## non-crystalline GaSnZnOx (Ga:Sn:Zn = 40:36:24)
r2SCAN+rVV10 results
remark: a learned potential made the glass; this method failed its lab check; its conductivities tend to be low
Allen–Feldman thermal conductivity κ_AF at T = 600 K: 0.949 W m-1 K-1

## non-crystalline SiCN (atomic ratio Si:C:N = 89:6:5, density 2.272 g/cm³)
r2SCAN+rVV10 results
remark: a learned potential made the glass; this method failed its lab check; its conductivities tend to be low
Allen–Feldman thermal conductivity κ_AF at T = 100 K: 0.432 W m-1 K-1
Allen–Feldman thermal conductivity κ_AF at T = 150 K: 0.574 W m-1 K-1
Allen–Feldman thermal conductivity κ_AF at T = 200 K: 0.654 W m-1 K-1
Allen–Feldman thermal conductivity κ_AF at T = 250 K: 0.702 W m-1 K-1
Allen–Feldman thermal conductivity κ_AF at T = 400 K: 0.763 W m-1 K-1
Allen–Feldman thermal conductivity κ_AF at T = 500 K: 0.780 W m-1 K-1

## non-crystalline SiLaZrOx (Si:La:Zr = 67:20:13)
r2SCAN+rVV10 results
remark: a learned potential made the glass; this method failed its lab check; its conductivities tend to be low
Allen–Feldman thermal conductivity κ_AF at T = 600 K: 0.813 W m-1 K-1

## amorphous B58Si36C6 at 2.074 g/cm³
r2SCAN+rVV10 results
remark: a learned potential made the glass; this method failed its lab check; its conductivities tend to be low
Allen–Feldman thermal conductivity κ_AF at T = 100 K: 0.368 W m-1 K-1
Allen–Feldman thermal conductivity κ_AF at T = 150 K: 0.530 W m-1 K-1
Allen–Feldman thermal conductivity κ_AF at T = 200 K: 0.636 W m-1 K-1
Allen–Feldman thermal conductivity κ_AF at T = 250 K: 0.706 W m-1 K-1
Allen–Feldman thermal conductivity κ_AF at T = 400 K: 0.809 W m-1 K-1
Allen–Feldman thermal conductivity κ_AF at T = 500 K: 0.840 W m-1 K-1

## amorphous Sb48Ge5Se47
r2SCAN+rVV10 results
remark: a learned potential made the glass; this method failed its lab check; its conductivities tend to be low
Allen–Feldman thermal conductivity κ_AF at T = 600 K: 0.168 W m-1 K-1

## non-crystalline ZrTaNbOx (Zr:Ta:Nb = 50:28:22)
r2SCAN+rVV10 results
remark: a learned potential made the glass; this method failed its lab check; its conductivities tend to be low
Allen–Feldman thermal conductivity κ_AF at T = 600 K: 1.01 W m-1 K-1

## non-crystalline SbTe (atomic ratio Sb:Te = 25:75)
r2SCAN+rVV10 results
remark: a learned potential made the glass; this method failed its lab check; its conductivities tend to be low
Allen–Feldman thermal conductivity κ_AF at T = 100 K: 0.155 W m-1 K-1
Allen–Feldman thermal conductivity κ_AF at T = 150 K: 0.161 W m-1 K-1
Allen–Feldman thermal conductivity κ_AF at T = 200 K: 0.163 W m-1 K-1
Allen–Feldman thermal conductivity κ_AF at T = 250 K: 0.164 W m-1 K-1
Allen–Feldman thermal conductivity κ_AF at T = 400 K: 0.165 W m-1 K-1
Allen–Feldman thermal conductivity κ_AF at T = 500 K: 0.166 W m-1 K-1

## non-crystalline AlHfSiZrOx (Al:Hf:Si:Zr = 61:18:14:7)
r2SCAN+rVV10 results
remark: a learned potential made the glass; this method failed its lab check; its conductivities tend to be low
Allen–Feldman thermal conductivity κ_AF at T = 100 K: 0.415 W m-1 K-1
Allen–Feldman thermal conductivity κ_AF at T = 150 K: 0.641 W m-1 K-1
Allen–Feldman thermal conductivity κ_AF at T = 200 K: 0.820 W m-1 K-1
Allen–Feldman thermal conductivity κ_AF at T = 250 K: 0.954 W m-1 K-1
Allen–Feldman thermal conductivity κ_AF at T = 400 K: 1.18 W m-1 K-1
Allen–Feldman thermal conductivity κ_AF at T = 500 K: 1.26 W m-1 K-1